Calculated properties

amorphous In-Ga-Zn-O (In:Ga:Zn = 3:2:1), H atom (neighbours Ga at 1.64 Å (which has 3 O), In at 2.29 Å (5 O); nearest O at 2.60 and 2.70 Å) at an O vacancy holding two H (charge +2; as one H on metal and a hydroxyl; the missing O was bonded to 2 In and 2 Ga; nearest metals Ga at 1.7 Å, In at 2.3 Å, In at 2.4 Å, Ga at 2.6 Å and In at 3.5 Å) by DFT-r2SCAN (remark: such values missed their lab check, which had only other elements; a learned potential made the glass) => quadrupole coupling C_Q of ²H 0.057 MHz, field-gradient asymmetry η 0.29
initially bare CoSi2(111), ending in a Si-Co-Si trilayer, after adsorbing 3.6 Cl per nm², 1.10 nm² cell by r²SCAN+rVV10 => mean Bader charge before the modification (surface Si bonded to 1 Cl of the added atoms) 0.41 e, mean Bader charge after the modification (surface Si bonded to 1 Cl of the added atoms) 1.00 e, mean length of the intact back bonds to Co before the modification (surface Si bonded to 1 Cl of the added atoms) 2.264 Å, mean length of the intact back bonds to Co after the modification (surface Si bonded to 1 Cl of the added atoms) 2.353 Å
aqueous cleavage of the Ge-O bond of GeH2(GeH3)-OH (a cluster model of germanium) by F⁻, associative attack at 1 molar etchant, with 3 more water molecules included explicitly by LC-ωPBE-D3(BJ)/SMD//B3LYP-D4 (remark: this method missed its lab check; the change with temperature is unreliable; rough, as its top isn't a saddle) => log10 of the Eyring rate per bond in s⁻¹ (80 °C, 1 mol/L of etchant) -1.8
single Co adatom at a square-microfacet (A-type) step on the Ir(111) surface by RPBE => energy at the step's foot relative to the terrace -1.055 eV